First-principles data

Compound  Symmetry  Method  Elastic Debye temperature [K]
Hf2TaAlC4  Pmmm  PBEsol  582.2
ZnAl2SnAs4  I-42m  PBEsol  318.5
Nb2FeMn  Fm-3m  PBEsol  404.6
Ra2YPO6  Fm-3m  r2SCAN  460.3
CdZn2SeTe2  I-4m2  PBEsol  208.3
HfPb2  Cmcm  HSE06  171.9
MgZn2SeTe2  P3m1  PBEsol  213.0
Cu2Te2S  C2/m  PBEsol  173.8
Ti4PtAg  Cmmm  PBEsol  340.4
PtZn3  P-6m2  optB88-vdW  223.5
CdHgZn4S6  P3m1  PBEsol  273.2
Cu2HgBr2I2  P1  GFN1-xTB (tight binding)  138.6